[r2SCAN+rVV10] BiAuLa (space group C2/m): quadrupole coupling size (Bi) = 236 MHz, highest NQR line (Bi) = 36.5 MHz